AlGaSeS2 (R-3m) by DFT-HSE06 => theoretical E_gap 2.52 eV
ThRhSb2 (P4/nmm), (101) surface by PET-MAD, on structures that it relaxed and DFT didn't (remark: on (101), nearest to Rh and Sb) => energy barrier for dissociating gaseous N2 on the surface from a machine learning force field (MLFF), with structures optimised by the same model 0.81 eV, N2 dissociation barrier from the adsorbed state, with energies and relaxed structures from a machine-learned interatomic potential 1.47 eV, transition-state energy for N2 dissociation (MLIP energies and geometries) 0.81 eV
NbS2I2 (P-1) by r²SCAN+rVV10 => atomic volume 28.8 Å³/atom
GaCsCl4 (Pnma) by DFT-r2SCAN => magnetization M 0.00 μB/atom
NdAsO4 (I41/amd) by DFT-PBEsol => ⟨γ⟩_Wulff 0.73 J/m2, surface area fraction of the dominant form on the equilibrium crystal shape 67 %, flatness of the equilibrium crystal habit 1, elongation of the Wulff polyhedron 1.86, Wulff shape sphericity Ψ 0.83, formation energy of a 5 nm nanoparticle -2.301 eV per atom
H in Pd containing 1000 ppm of vacancies at 25 °C by PBE with harmonic transition-state theory and trapping => base-10 logarithm of the permeability coefficient in mol/(m s Pa^½) -8.167
CoRhO4H2 (010) (Cm), spin-unpolarized by r²SCAN+rVV10 => E_surf 2.39 J/m2
Al3Pt (Pnma), He interstitial defect (He_i) by DFT-r2SCAN => binding energy of a single interstitial He atom -1.98 eV, volume occupied by a single inserted He atom 4.0 Å^3, change in total magnetic moment of the cell on adding one He atom 0.00 Bohr magnetons
AlVNi2 (Fm-3m) by DFT-r2SCAN => atomic volume 11.9 Å³/atom
RhTaTe2 (P3m1) by DFT-r2SCAN => atomic volume 26.8 Å³/atom
HfSiTe (P4/nmm) by r²SCAN+rVV10 => enthalpy of formation -0.81 eV per atom
fourfold vacancy beside Nb and Sr in HfO2 at Δμ(O) = −4 eV by VASP (PBEsol, Makov-Payne) => thermal trap depth of the first electron 1.60 eV, effective correlation energy U 0.502 eV
La4Ba3O9 (P-3m1) by DFT-r2SCAN => theoretical lowest direct bandgap 3.10 eV
Tl2Pt2O7 (Fd-3m) by DFT-HSE06 => theoretical lowest direct bandgap 2.00 eV
Si: silicon with 1 C and 2 N added, and 1 Si removed, structure 4c6c17 by our DFT code (PBEsol) => relative energy (starting structure = 0) -3.33 eV
La2InGe2 (P4/mbm) by DFT-PBE => atomic volume 26.7 Å³/atom
NdRhGe3 (I4mm) by DFT-r2SCAN => atomic volume 19.4 Å³/atom
NbTiSe4 (Cm) by r²SCAN+rVV10 => atomic volume 22.3 Å³/atom
YKS2 (R-3m) by DFT-r2SCAN => magnetization M 0.00 μB/atom
BaAlO4B (C2/c) by a learned potential, on slabs that it relaxed and DFT didn't => ⟨γ⟩_Wulff (MLIP-relaxed slabs, not DFT-relaxed) 0.59 J/m2, fractional contribution of the dominant facet family to the Wulff surface area, using MLFF-relaxed rather than DFT-relaxed slabs 43 %, Wulff shape flatness (MLIP-relaxed slabs, no DFT relaxation) 1.54, elongation of the equilibrium crystal shape from slabs relaxed with a machine-learned potential rather than DFT 2.61, Wulff particle sphericity Ψ (surface slabs relaxed by a machine-learning force field, not DFT) 0.75
L21 AlZrCu2 by DFT-PBE => atomic volume 15.3 Å³/atom
Mo3P (I-42m) by DFT-PBE => magnetization M 0.00 μB/atom
Cu4NpSi2 (Cmmm) by DFT-r2SCAN => maximum local moment m_max 3.59 Bohr magnetons, volume magnetization μ0M 0.00 T, magnitude of the spin polarization at the Fermi level 0.0 %, FM stabilisation energy against the most favourable competing order -23.5 meV per magnetic atom
Bi3Tl3Ca2 (112) (Pmmm) by r²SCAN+rVV10 => workfunction 3.80 eV
⅔ CN + ⅓ CF3 on Si(111) by VASP (HSE06) => surface ionization potential 8.76 eV, electron affinity 7.59 eV
Cd2Pt3Ge (R-3m) by DFT-r2SCAN => density ρ 14.23 g/cm^3, formation energy ΔEcp relative to the most competing phases 23 meV/atom, cohesive energy of the solid 4.25 eV per atom, density of states at the Fermi energy 0.26 per eV per atom
ZnRhSb (Pnma) by DFT-r2SCAN => density ρ 8.57 g/cm^3, formation energy ΔEcp relative to the most competing phases 228 meV/atom, cohesive energy of the solid 3.39 eV per atom, density of states at the Fermi energy 0.74 per eV per atom
BiPb3Te5 (P3m1) by DFT-r2SCAN => enthalpy of formation -0.35 eV per atom
Ba2Sb2O5 (P21/c) by r²SCAN+rVV10 => enthalpy of formation -2.29 eV per atom
CaPd7Sb (P4/mmm) by DFT-r2SCAN => atomic volume 17.3 Å³/atom
defect chalcopyrite Ga2CdS4 by DFT-HSE06 => theoretical E_gap 3.30 eV [lab value: band gap 3.44 eV (single crystal, photoelectric measurements)]
TaNa3Te4 (P-43m) by r²SCAN+rVV10 => enthalpy of formation -0.67 eV per atom